[EAM (force field)] TiPtCu4 in F-43m, +3% shear strain between [110] and [001]: lowest zone-center optical phonon frequency (negative if imaginary) = 40.06 cm^-1
[PBEsol] ZnIn3AsS4 in P1: electron band mass = 0.14 m0
[mBJ] potassium azide in R-3m: electron band mass = 1.87 m0
[PET-OMat-S (machine-learned potential)] CsAlH2 in Cmcm: volume per atom = 24.3 Å³/atom
[r²SCAN] KYSeS in C2/m (remark: doubtful): electron band mass = 0.70 m0
[r2SCAN0] BaSr2Pb3Se4S2 in C2: calculated band-gap energy = 3.12 eV
[HSE06] Cu3Ag in Cmmm: calculated band-gap energy = 0.00 eV
[MS-PBEl] HfWTi2Si4 in Pmm2: near-Fermi-level density of states (DOS, window half-width ≈ 0.2 eV) = 0.513 states/eV per atom
[PBEsol] InGaAl4N3P3 in Cm, -3% uniaxial strain along [100] (remark: without LO-TO splitting): top zone-centre optical mode = 703 cm^-1
[MACE-MPA-0 (machine-learned potential)] Mo2IrNi in Cmmm: lowest zone-center optical phonon frequency (negative if imaginary) = 76.79 cm^-1
[OFR2] WPt5 in P-62m, +1% uniaxial strain along [1-100]: near-Fermi-level density of states (DOS, window half-width ≈ 0.2 eV) = 1.074 states/eV per atom, total energy per atom referenced to zero strain = 1.207 meV per atom, stress along the uniaxial loading direction (positive for tension) = 2.634 GPa
[MS1] LaCoGe3 in I4mm (remark: doubtful: it includes the strain energy of another functional's geometry): E_f = -0.66 eV atom⁻¹